Simulation summary

bare W(110) slab, surface W atom (bonded to H and 10 W; level with the adsorbate-free surface's top heavy atom; one of 2 alike) beside reacted Ti(NMe2)4 (split into C8H23N4Ti (on W) and H (on W)), θ = 0.88 nm⁻² by r2SCAN on r2SCAN+rVV10 geometries (remark: other products may be lower) => Bader charge of W (ground state) 0.07 e, Bader charge of W (with the core hole, counting its charge) -0.52 e